DFT results

a 3-atom Al cluster on bare RuO2(110) (lowest heaped or upright form) was studied in DFT (PBEsol) (remark: the slab's magnetism may be an artefact), where its smallest Al-Al separation within the cluster equals 2.49 Å, its shortest adsorbate–O(surface) distance equals 1.74 Å, its total Hirshfeld spin moment of the cluster equals 0.0 μ_B and its E_adh (vs. isolated cluster at its as-adsorbed geometry, positive if bound) equals 8.88 eV.